DFT results

PrOF (space group P4/nmm, no. 129) by PBEsol => lowest optical phonon at the zone centre (negative if imaginary) 95.03 cm⁻¹